Calculated properties

When Mo_As in monoclinic AgSnO(AsO₄) (C2/c) is calculated with r2SCAN with HSE06 band edges (remark: further charges may be stable), the number of singly occupied orbitals in the +1 charge state is 0.00 and the number of singly occupied orbitals in the 0 charge state is 1.
When Va_Y in tetragonal YOF is calculated with r2SCAN with HSE06 band edges, the number of singly occupied orbitals in the +3 charge state is 0.00, the number of singly occupied orbitals in the +2 charge state is 1, the number of singly occupied orbitals in the +1 charge state is 0.00, the number of singly occupied orbitals in the 0 charge state is 1, the number of singly occupied orbitals in the -1 charge state is 0.00 and the number of singly occupied orbitals in the -2 charge state is 1.
We ran r2SCAN+rVV10 with HSE06 band edges on Mn_Ag in rhombohedral K₃Ag₃As₂ (R-3m) and found that its number of singly occupied orbitals in the +1 charge state is 5 and its number of singly occupied orbitals in the 0 charge state is 4.
We ran r2SCAN with HSE06 band edges on Mg_In in cubic CaIn₂O₄ (Fd-3m) (remark: further charges may be stable) and found that its number of singly occupied orbitals in the 0 charge state is 1 and its number of singly occupied orbitals in the -1 charge state is 0.00.